Computed values

Within B3LYP-D4/C-PCM with 12 explicit outer waters, aqueous [TiCl3(OH)2(H2O)]²⁻ (octahedral, doublet) is found to have a d_avg(Ti–Cl) of 2.532 Å, an average Ti–OH bond length of 1.968 Å, an average titanium–water bond length of 2.174 Å, a number of hydrogen bonds accepted from the solute by outer-shell water molecules of 2 and a no. of H-bonds accepted from outer H₂O of 10.